Simulation summary

1. transition state for hydrolysis of the Al-P bond of the Al(OH)2(H2O)-PH2 cluster model of AlP in water, 3 further explicit waters, in pure water, hydrolysis; at this point: Al-P breaks and H transfer: ωB97M-V/SMD//B3LYP-D4 Al-P Wiberg bond order (bond to the leaving group) 0.24, intrinsic atomic orbital charge on the central Al 1.50 e, intrinsic atomic orbital charge on the leaving P -0.64 e